Calculated properties

compound; symmetry; theory; net spin moment [μB per atom]
orthorhombic AgGa5Se8; Amm2; r2SCAN+rVV10; 0.00